Calculated properties

r2SCAN+rVV10//rev-vdW-DF2 run on reaction TiCpCl3* → TiCpCl2* + Cl* on Al-terminated γ-TiAl(110) precovered with 17.5 Al per nm², slab area 1.37 × 10⁻¹⁴ cm² per cell (remark: the same calculation in rev-vdW-DF2 missed its lab check on clean surfaces' barriers; the energy of spin polarization is rev-vdW-DF2's; the slab's lower magnetic state isn't used) finished: transition-state energy referenced to the vapour-phase reactant = -1.23 eV